Sn3Br2I4 (space group #164)
functional: rVV10
energy of formation: -0.9 eV/atom

Ga2NiCoIr2FeHf (space group #24)
functional: BEEF-vdW
remark: doubtful: it includes the strain energy of another functional's geometry
energy of formation: -0.4 eV/atom

BaMgBi2O5 (space group Immm)
functional: r²SCAN
energy of formation: -2.0 eV/atom

Mo2GeSi3 (space group #99)
functional: rev-vdW-DF2
remark: doubtful: it includes the strain energy of another functional's geometry
energy of formation: -0.4 eV/atom

InGa5BAs7 (space group R3m)
functional: GAM
energy of formation: -0.1 eV/atom

Sr2ZnNAs (space group P21/m)
functional: r²SCAN
energy of formation: -1.0 eV/atom

Ga3Co2Mn (space group #123)
functional: PET-OMat-S (machine-learned potential)
energy of formation: -0.2 eV/atom

Zr2Au2In (space group P42/mnm)
functional: r2SCAN+rVV10
energy of formation: -0.6 eV/atom

CaSr2I6 (space group #12), atomically thin sheet, thickness 1 layer
functional: vdW-DF2
energy of formation: -2.1 eV/atom

Al2GaIn3As6 (space group #8)
functional: HSE06
energy of formation: -0.5 eV/atom

ZnCdMgSe3 (space group #44)
functional: HSE06
energy of formation: -1.0 eV/atom

CoCu9Sb2 (space group #164)
functional: r²SCAN
energy of formation: 0.1 eV/atom

Ag2AuPt (space group #25)
functional: vdW-DF-cx
remark: doubtful: it includes the strain energy of another functional's geometry
energy of formation: 0.0 eV/atom

VW3Se5Te3 (space group #6)
functional: r2SCAN+D3(BJ)
energy of formation: -0.4 eV/atom

K2SBr5Cl (space group #107)
functional: HSE06
energy of formation: -0.9 eV/atom

PtRhSr2N (space group #123)
functional: HSE06
energy of formation: -0.6 eV/atom

Bi4SrBaO8 (space group #8)
functional: LDA
remark: doubtful: it includes the strain energy of another functional's geometry
energy of formation: -1.9 eV/atom

Ge2TeS3 (space group #5)
functional: HSE06
energy of formation: -0.3 eV/atom

Cu4Zn2Ge2S4TeSe3 (space group P1)
functional: HSE06
energy of formation: -0.5 eV/atom

Ga5Ge (space group #65)
functional: LDA
energy of formation: 0.1 eV/atom

Ca2Ag2BiSb (space group Pmc21)
functional: r²SCAN
energy of formation: -0.7 eV/atom

CuGeNO (space group #26)
functional: r²SCAN
remark: doubtful: two programs disagree under PBEsol
energy of formation: -0.7 eV/atom

InRh4Mg5 (space group #123)
functional: PET-OMat-S (machine-learned potential)
energy of formation: -0.4 eV/atom

Cu3PtAg4 (space group #12)
functional: BEEF-vdW
energy of formation: 0.1 eV/atom